First-principles data

* O-vacancy–2F complex near the interface of a Si4O5N2 overlayer on Si(001), within non-crystalline Si4O5N2, 0.3 Å from interface no. 1: HISS (remark: one site in one model; one charge is only metastable; its depth differs with its charge; the same calculation in HSE06 missed its lab check) E(+2/+1) − EV, with EV of Si -0.20 eV, E(+2/0) − EV, with EV of Si -0.62 eV, E(+1/0) − EV, with EV of Si -1.04 eV
* Si vacancy near the interface of nitrided SiO2 on Si(110), 8.4 Å into Si from interface 1, 4-fold Si-coordinated site: r2SCAN (remark: one site in one model; the same calculation in HSE06 missed its lab check) E(0/-1) − EV, with EV of Si 0.50 eV, E(-1/-2) − EV, with EV of Si 0.66 eV